First-principles data

Ru4Zr5Hf in P4/mmm, tetragonal / DFT (r2SCAN) / electrons per atom (filled shells, Hf 5d): 3.1 / band centre from the Fermi level (filled shells, Hf 5d): -1.23 eV / electrons per atom (filled shells, Zr 4d): 2.9 / band centre from the Fermi level (filled shells, Zr 4d): -2.52 eV / electrons per atom (filled shells, Ru 4d): 7.4 / band centre from the Fermi level (filled shells, Ru 4d): -2.68 eV
C14H20CoSi2 in P21 / r2SCAN+rVV10 shifted to the HSE06 gap / calculated onset above band gap: 1.95 eV / onset of direct absorption at 10 per μm: 4.80 eV / direct absorption at 589 nm: 0.00 per μm / efficiency of an ideal solar cell 0.5 μm thick by direct absorption: 1.9 %
In3MgBa2 in Cm, monoclinic / DFT (r2SCAN) / unscreened plasma energy of free electrons: 2.65 eV / least unscreened plasma energy over polarisations: 2.29 eV / lowest plasmon: 10.17 eV / sunlight absorbed by an opaque piece: 45 % / daylight through a 10 nm film: 21 % / width of hyperbolic range: 0.00 eV
Sr2Cu4GaSn3 in P-4m2 / DFT (r2SCAN) / states at the Fermi level per eV per atom of its element (Sr 4d): 0.44 / states at the Fermi level per eV per atom of its element (Cu 3d): 0.13 / states at the Fermi level per eV per atom of its element (Ga 4s): 0.10 / states at the Fermi level per eV per atom of its element (Ga 4p): 0.47 / states at the Fermi level per eV per atom of its element (Sn 5s): 0.045 / states at the Fermi level per eV per atom of its element (Sn 5p): 0.56
MgO in Ibam, orthorhombic / DFT (r2SCAN) / energy above hull: 91 meV/atom / cohesive energy: 5.16 eV/atom / density: 2.96 g/cm³ [experiment: MgO (Fm-3m): cohesive energy 998.5 kJ/mol, or 5.174 eV per atom (standard enthalpy of atomization); MgO (periclase, Fm-3m): density 3.6 g/cm³ (specific gravity)]
RbTlTeCl6 in P-31c / r2SCAN+rVV10 / calculated band gap: 2.49 eV
AcCdKBr6 in P-31c, trigonal / r2SCAN+rVV10 / energy above hull: 93 meV/atom / cohesive energy: 3.44 eV/atom / density: 4.30 g/cm³ / formation energy with spin-orbit coupling: -1.769 eV/atom
Tl4CaCd3F12 in Im-3m / DFT (r2SCAN) / nearest neighbours (Cd–F): 2.20 Å / nearest neighbours (Ca–F): 2.21 Å / nearest neighbours (Tl–F): 3.12 Å
Ru2BaGe2 in Fddd, orthorhombic / DFT (r2SCAN) / electrons per atom (filled shells, Ge 4p): 2.8 / band centre from the Fermi level (filled shells, Ge 4p): -2.98 eV
AgTeSe in R3m, rhombohedral / r2SCAN+rVV10 / colour CIELAB (L*): 63 / colour CIELAB (a*): 6 / colour CIELAB (b*): 8 / colour CIELAB (C*): 10
C8H6Br4 in P2_1/c, monoclinic / r2SCAN+rVV10 / energy above hull: 140 meV/atom / cohesive energy: 4.55 eV/atom / density: 2.77 g/cm³
CrLiCs2I6 in P-3m1, trigonal / r2SCAN+U+rVV10 / mean spins with what they induce (Cr): 3 μB
AuGe2Se2 in C2/m, monoclinic / r2SCAN+rVV10 / resistivity times mean free path along worst axis: 143 ×10⁻¹⁶ Ω m²
Fr4PoS in P4/mmm, tetragonal / r2SCAN+rVV10 / mean Bader basin volume (Fr): 46.9 Å³ / mean Bader basin volume (Po): 67.3 Å³ / mean Bader basin volume (S): 45.6 Å³
YAsSe in P4/nmm / hybrid DFT (HSE06) / calculated band gap: 0.00 eV
Sn12Pt4Ba in Im-3, cubic / DFT (r2SCAN) / colour CIELAB (L*): 79 / colour CIELAB (a*): -3 / colour CIELAB (b*): -2 / colour CIELAB (C*): 4
Pt4TiMg3 in Pmma, orthorhombic / DFT (r2SCAN) / plasma frequency: 4.30 eV / rms Fermi velocity: 5.51 ×10⁵ m/s / resistivity times mean free path: 15.8 ×10⁻¹⁶ Ω m² / lowest plasma frequency: 3.44 eV / highest plasma frequency: 4.83 eV / resistivity times mean free path along best axis: 12.4 ×10⁻¹⁶ Ω m²
TmCeTl2Se4 in P2/m, monoclinic / r2SCAN+rVV10 / nearest neighbours (Tm–Se): 2.84 Å / nearest neighbours (Ce–Se): 2.95 Å / nearest neighbours (Tl–Se): 3.25 Å
V5CuO12 in C2, monoclinic / r2SCAN+U / formation energy: -2.21 eV per atom
SnY2Te in I4_1/amd, tetragonal / r2SCAN+rVV10 / colour CIELAB (L*): 68 / colour CIELAB (a*): 0.00 / colour CIELAB (b*): 2 / colour CIELAB (C*): 2
Na4U3TiN8 in C2 / DFT (r2SCAN) / mean Bader basin volume (Na): 8.8 Å³ / mean Bader basin volume (U): 16.2 Å³ / mean Bader basin volume (Ti): 8.7 Å³ / mean Bader basin volume (N): 16.6 Å³
Au3Pd4Mg in I4/mmm, tetragonal / DFT (r2SCAN) / elastic constant (C11): 192 GPa / elastic constant (C12): 123 GPa / elastic constant (C13): 143 GPa / elastic constant (C33): 191 GPa / elastic constant (C44): 75.6 GPa / elastic constant (C66): 51.2 GPa
Zn3ZrSc2 in P4/mmm, tetragonal / DFT (r2SCAN) / nearest neighbours (Sc–Zn): 2.87 Å / nearest neighbours (Zr–Zn): 2.89 Å
In5AgO8 in F-43m, cubic / DFT (r2SCAN) / field gradient Vzz (Ag): 0.00 ×10²¹ V/m²